DFT results

SiO₂/Si₃N₄ interface, Si atom (bonded to 3 N at 1.80 to 2.12 Å; 3.4 Å from the defect's centre; 6.3 Å into the amorphous Si3N4 from the other interface) at an N vacancy (charge -2; spin moment 1 μB; 4.6 Å into the amorphous Si3N4 from the interface) in a stack by PBEsol ΔSCF on HSE06 geometries (remark: atoms' shifts narrowly missed their lab check; one small model of the interface; atoms move off their sites; the frozen core made Si's shifts 12% too large in test molecules) => initial-state contribution to the Si 2p core-level shift relative to the mean line position inside defect-free amorphous Si₃N₄ -2.13 eV, Si 2p CLS, screening part (ref. mean line inside defect-free a-Si₃N₄) -0.21 eV